formula, space group, case, method, remark, result
rutile germanium(IV) oxide, -, "Hᵢ center, charge +1, no free-carrier scattering, 1e20 defects/cm³, averaged over directions", HSE06 (partly with r²SCAN force constants) + T-matrix and Boltzmann transport, the same calculation in r2SCAN missed its lab check on dopants that give free carriers; the defect's scattering is probably a little low, κ_lat at 300 K with defect-induced IFC changes alone (defect mass set to zero) 48.5 W m⁻¹ K⁻¹
α-quartz silicon(IV) oxide, #154, "F_O–Vac_O, net spin 1 μB at charge 0 and 0 μB at charge -1, in a metastable form at charge -1", DD-r²SCAN, such values missed their lab check, vertical emission energy for radiative electron capture at charge state 0 0.95 eV; vertical photoionization energy for electron emission from charge state -1 3.88 eV; vertical emission energy for radiative hole capture at charge state -1 6.70 eV; vertical hole photoionization energy of the defect in charge state 0 9.63 eV
amorphous Ga-Zn oxide (Ga:Zn = 2:1), -, "Ga atom (with a share of the trapped electrons; neighbours O at 1.88 and 2.14 Å; H at 1.61 Å; nearest metal Zn at 2.46 Å; 1.19 Å from the defect) at an O vacancy with one H 2.2 Å away (charge -1; as H on metal; the missing O was bonded to 2 Ga and 1 Zn; the metals nearest to the vacant site are Ga at 1.2 Å, Zn at 1.9 Å, Ga at 2.4 Å, Ga at 2.7 Å and Zn at 3.1 Å)", DFT-r2SCAN, a learned potential made the glass; metals trap two of the electrons, change in s-orbital occupation in the atomic sphere relative to the same atom in the defect-free structure 0.20
gaseous AlMe(acac), -, name: (acetylacetonato)(methyl)aluminium, binary-encounter-Bethe (BEB) theory on Hartree-Fock orbitals with an ωB97M-V threshold, this method missed its lab check, σ_max (total electron-impact ionization) 19.5 Å²
Pt₂Al₃, #164, "free-standing (01-12) nanofilm (thickness 0.85 nm), 12 atomic layers", PBEsol + non-self-consistent spin-orbit coupling on rescaled r²SCAN geometries, -, density of states at the Fermi level 0.364 states/(eV atom)
the transition state of the gas-phase oxidative addition Rh(EtCp) + H2O → RhH(EtCp)(OH), -, triplet path, ωB97X-D3(BJ), -, r(O–H) for the bond being broken 1.48 Å; Mayer bond index of the breaking O···H bond 0.33; Rh-O distance (forming bond) 2.04 Å; Mayer bond index for the forming Rh-O bond 0.59; Rh-H distance (forming bond) 1.58 Å; Mayer bond index for the forming Rh-H bond 0.63
gallium monophosphide (GaP), -, "Ga_P center, charge 0, spin 1, about C3v symmetry, nucleus: Ga with 1 Ga at 2.35 Å and 3 P at 2.36 to 2.37 Å, 2.35 Å from the atom with the most spin", DFT-HSE06, the ground state is unsure; the isotropic part lacks core polarization, ⁶⁹Ga principal hyperfine coupling constant (smallest in magnitude) -66.7 MHz; middle principal value of A(⁶⁹Ga) by magnitude -66.7 MHz; gallium-69 hyperfine parameter along the principal axis of strongest coupling -69.7 MHz
β-gallium sesquioxide, #12, "Ti_Ga–Oᵢ, charge 0, spin 1/2, on the Ga site with 6 O at a mean 2.00 Å, about C1 symmetry, nucleus: O with 3 Ga at 1.84 to 1.93 Å, 2.24 Å from the atom with the most spin", DFT-HSE06, this charge is never the stable one, atomic p spin population ρp (PAW sphere) 0.079 electrons
clean Mo(110), -, "band of the C-H stretch of CH3 bonded to N (the higher in wavenumber of 2 such; 2 modes per cell) at the reacting site after the step SiMe3(NMe2) → SiMe3* + NMe2*, 1.1 nm² cell", rev-vdW-DF2, such values missed their lab check in r2SCAN+rVV10; the product may have lower forms, harmonic freq. (intensity-weighted avg.) 2885 1/cm
a single Sn adatom at a close-packed step of W(110), -, -, DFT-PBEsol, the same calculation in r2SCAN+rVV10 missed its lab check on barriers, "terrace hopping barrier, upper terrace 0.464 eV; diffusion barrier for hopping along the lower step edge 0.389 eV; Ea for step descent by hopping (initial state at the upper step edge) 0.762 eV; Ehrlich-Schwoebel (ES) barrier, hopping mechanism, as descent saddle minus terrace saddle 0.511 eV"
am-HfO₂ with a surface OH concentration of 6.7 per nm², -, "N atom (in C9H17N2Zr; bonded to 2 C and Zr) of the adsorbed product of the step O-H* + ZrCp(NMe2)3 → O-Zr(C5H5)(NMe2)2* + HNMe2, coverage 0.84 per nm²", PBEsol ΔSCF on r²SCAN+rVV10 geometries, "its lab check passed, but had no case like this; one small patch, and a learned potential made the glass; the product may have lower forms", "EB(N 1s) (adsorbate-free surface E_vac = 0, calibrated to one experimental line) 402.03 eV"
Mo diffusion along the symmetric tilt grain boundary of hcp Ru with boundary plane (11-24) and tilt axis [1-100], -, -, DFT-PBEsol, the same calculation in r2SCAN missed its lab check, "Q along [1-100] (formation + migration) 3.25 eV; Q along [22-4-3] (formation + migration) 3.04 eV; activation energy difference relative to bulk diffusion, along the easiest direction -2.52 eV; difference between grain-boundary and bulk activation energies plus segregation energy (lowest-barrier direction) -2.69 eV"
aqueous Al-N scission with H₃PO₄ as the etching species (AlCl₂(H₂O)-NHAl(OH)₂(H₂O) cluster for AlN), -, "3 further explicit waters, etchant at 1 mol/L, a path on which the metal first binds the new group", ωB97M-V/SMD//B3LYP-D4, "this method missed its lab check; includes the metal's uptake of water; the metal may hold too few waters; forms with a further bridge, which can be much lower, were left out", "ΔGRC relative to isolated reactants (T = 25 °C) -29.9 kJ mol⁻¹; G_rel of the 1st TS (forming Al–O bond, 25 °C, zero at separated reactants) -9.1 kJ mol⁻¹; relative free energy of the pre-cleavage intermediate carrying a new non-aqua ligand on the metal (25 °C, sum of isolated reactants set to zero) -50.3 kJ mol⁻¹; ΔG of TS2 vs. separated reactants (Al–N cleavage, 25 °C) 8.7 kJ mol⁻¹; Gibbs free energy of the product complex relative to the separated reactants at 25 °C -111.6 kJ mol⁻¹"
amorphous InGaZnO4 with 6.9 OH per nm², -, "O atom (in ClHInO; bonded to H and In, and to Ga of the surface; donating an H bond to O) of the adsorbed product of the step O-InCl2* + H2O → O-InCl(OH)* + HCl (earlier: InCl3 monomer binds at O-H and loses Cl as HCl), coverage 0.86 per nm²", r²SCAN ΔSCF on r²SCAN+rVV10 geometries, "not checked against measurements; one small patch, and a learned potential made the glass; the surface is metastable, as it has a lower form; the product may have lower forms", oxygen 1s core-electron binding energy shift (ΔCEBE) from O bonded to 2 H in gaseous H₂O -4.08 eV; initial-state O 1s chemical shift referenced to O bonded to 2 H atoms in the free H₂O molecule -0.60 eV; core-hole screening part of the O 1s CLS relative to O coordinated to 2 H in an isolated H₂O molecule -3.48 eV
amorphous In2O3, -, "O atom (of a hydroxyl; neighbours In at 2.10 Å (which has 5 O), In at 2.27 Å (6 O); H at 0.981 Å; 0.98 Å from the defect) at interstitial H (charge +1; as a hydroxyl; nearest metals In at 2.6 Å, In at 2.6 Å, In at 2.6 Å, In at 2.7 Å and In at 2.8 Å), 1 eV broadening, energy scale calibrated to ZnO's measured peak", LAK with a full core hole on r²SCAN geometries, such values missed their lab check; a learned potential made the glass, rising-edge energy at 0.25 Mb in the O K-edge absorption spectrum 532.85 eV; centre of gravity of the oxygen K-edge X-ray absorption spectrum over 528–548 eV 539.57 eV; O K-edge XANES peak energy (peak 1 of 3) 538.7 eV; photon energy of O K-edge absorption peak 2 of 3 542.6 eV; energy position of peak 3 of 3 in the O K-edge absorption spectrum 546.8 eV
HCHO* dissociation to CH₂* and O* on the Rh(111) surface with 1.9 preadsorbed EtCp ligands per nm², -, 1.57 nm² cell, harmonic transition-state theory on r²SCAN+rVV10//rev-vdW-DF2, the same calculation in rev-vdW-DF2 missed its lab check on clean surfaces' barriers; the slab's lower magnetic state isn't used, "decadic logarithm of the forward rate coefficient in s⁻¹ at 200 °C 1.4; decadic logarithm of the forward rate coefficient in s⁻¹ at 300 °C 3.5; decadic logarithm of the forward rate coefficient in s⁻¹ at 400 °C 4.9; log10 of the reverse rate coefficient in s⁻¹ per surface site at 300 °C, for unit coverages of the reacting species 0.8"